Computed values

Pt7Al in Fm-3m, Hg substituting for Al, 1 in 4
functional: r2SCAN+SOC
electronic density of states near the Fermi level (within about 0.4 eV): 0.913 states/eV per atom

Cu2NiZnTe4 in #121, Se substitutional on Te, on 1 of 16 sublattice sites
functional: DFT-PBEsol
electronic density of states near the Fermi level (within about 0.4 eV): 0.677 states/eV per atom

Rh2Ga5 in #2, neutral Ga-on-Rh antisite, periodic cell with 28 atoms
functional: DFT-r2SCAN
electronic density of states near the Fermi level (within about 0.4 eV): 0.265 states/eV per atom

Cu3AsS4 in #215, In substitutional on As, on 1 of 4 sublattice sites
functional: r2SCAN+SOC
electronic density of states near the Fermi level (within about 0.4 eV): 0.413 states/eV per atom

Co2NiCuAl4 in #25
functional: optB86b-vdW
electronic density of states near the Fermi level (within about 0.4 eV): 0.415 states/eV per atom

Pt6Ag2Zn in #69
functional: DFT (LDA)
electronic density of states near the Fermi level (within about 0.4 eV): 0.913 states/eV per atom

Cu3Au-type NbIr3, Zn substitutional on Nb, on 1 of 8 sublattice sites
functional: DFT-r2SCAN
electronic density of states near the Fermi level (within about 0.4 eV): 0.483 states/eV per atom

Ta4V3Rh in P4/mmm, Ti substituting for V (site 3 of 3), 1 in 12
functional: DFT-PBEsol
electronic density of states near the Fermi level (within about 0.4 eV): 1.118 states/eV per atom